DFT results

According to HSE06@PBE, a free-standing 2D crystal of magnesium dibromide has an ionization potential (IP) of 8.0 eV.
At the r²SCAN level, the (100) rutile germanium oxide surface (13.3 Å slab) shows an ionization potential (IP) of 8.7 eV.